Simulation summary

ilmenite CdSnO3 (R-3), Ag substituting for Sn, 25% Ag / r2SCAN meta-GGA / unit cell dimension a 5.460 Å / c 15.01 Å / mean distance between the dopant and its 6 nearest neighbours 2.110 Å / change in average atomic volume -0.142 %
MnFe6Ge6 (P6/mmm), Ga substituting for Ge (site 1 of 3), 5.56% Ga / r2SCAN meta-GGA / density of states N(E) averaged over approximately E$_F$ ± 0.4 eV 0.430 states/eV per atom / degree of spin polarisation around E$_F$ -20.98 % / total spin magnetic moment of the cell 50.64 μ_B / maximum spin magnetic moment on a single atom 4.018 μ_B